First-principles data

## rhombohedral LaAlO3 (space group R-3c, rhombohedral), Al-site Co (Co(Al))
DFT (r2SCAN) results
distance from the Co atom to its nearest neighbour, O (charge -1): 2.02 Å
displacement of the Co atom from the lattice site (charge -1): 0.00 Å
distance from the Co atom to its nearest neighbour, O (charge -2): 2.06 Å
displacement of the Co atom from the lattice site (charge -2): 0.00 Å

## anatase TiO2 (space group I41/amd, tetragonal), Ti-site Co (Co(Ti))
DD-RSH-CAM results
distance from the Co atom to its nearest neighbour, O (charge +4): 1.76 Å
displacement of the Co atom from the lattice site (charge +4): 0.39 Å
distance from the Co atom to its nearest neighbour, O (charge +3): 1.79 Å
displacement of the Co atom from the lattice site (charge +3): 0.56 Å
distance from the Co atom to its nearest neighbour, O (charge -2): 2.04 Å
displacement of the Co atom from the lattice site (charge -2): 0.01 Å

## α-quartz GeO2 (space group P3121, trigonal), Ge-site Co (Co(Ge))
hybrid DFT (HSE06) results
remark: this charge state isn't settled
distance from the Co atom to its nearest neighbour, O (charge +3): 1.73 Å
displacement of the Co atom from the lattice site (charge +3): 1.93 Å
distance from the Co atom to its nearest neighbour, O (charge 0): 1.76 Å
displacement of the Co atom from the lattice site (charge 0): 0.03 Å
distance from the Co atom to its nearest neighbour, O (charge -1): 1.83 Å
displacement of the Co atom from the lattice site (charge -1): 0.06 Å

## B-Nb2O5 (space group C2/c, monoclinic), Nb-site Co (Co(Nb))
DFT (r2SCAN) results
distance from the Co atom to its nearest neighbour, O (charge +6): 1.64 Å
displacement of the Co atom from the lattice site (charge +6): 1.56 Å
distance from the Co atom to its nearest neighbour, O (charge +1): 1.67 Å
displacement of the Co atom from the lattice site (charge +1): 0.26 Å
distance from the Co atom to its nearest neighbour, O (charge -3): 1.95 Å
displacement of the Co atom from the lattice site (charge -3): 0.16 Å